the decomposition of surface-bound Rh(CH3C(O)CHC(CH2)O)(acac) to adsorbed rhodium mono(acetylacetonate) and adsorbed CH3C(O)CHC(CH2)O on the rhodium (100) surface (acac: acetylacetonate) was studied in optB88-vdW//rev-vdW-DF2 (remark: the same calculation in rev-vdW-DF2 missed its lab check; DFT didn't follow the whole path), where its intrinsic activation energy of the surface step, from the adsorbed reactant equals 1.31 eV.
a freestanding Ga2O3 membrane with (010) faces and 10 cation layers, taken from the β polymorph (C2/m) (Miller indices referred to a 12.2 × 3.0 × 5.8 Å cell, under -2% biaxial strain, clean surfaces) was studied in r²SCAN+rVV10 (remark: not checked against measurements), where its surface stress along the 5.70 Å cell edge (tensile positive) equals 1.26 N/m, its surface stress σ_s perpendicular to the 5.70 Å cell vector (negative if compressive) equals 3.14 N/m and its absolute in-plane shear surface stress parallel to the 5.70 Å cell edge equals 0.55 N/m.
[Bi(C3H4N2)2(H2O)6]³⁺(aq) (dodecahedral, singlet, ligand bound by 2 ring N, protonated at ring N ×2; ligand, in any protonation state: imidazole) was studied in ωB97M-V/SMD//B3LYP-D4 with 12 explicit outer waters, where its net IAO charge on the outer-sphere waters equals 0.57 e.
gaseous Zn(O2CH)2 (name: bis(formato)zinc) was studied in binary-encounter-Bethe (BEB) theory on Hartree-Fock orbitals with an ωB97M-V threshold (remark: not checked against measurements), where its total electron-impact ionization cross section Q_ion(12 eV) equals 0.0510 Å².